DFT results

formula & method & remark & transition level above valence band (+1/0) [eV] & transition level below conduction band (+1/0) [eV] & transition level relative to the vacuum level (+1/0) [eV] \\
\hline
Co_Hf in free-standing monolayer 1T-HfS₂ & HSE06 & a charge is only barely stable; such values missed their lab check & 0.12 & 2.06 & -6.94 \\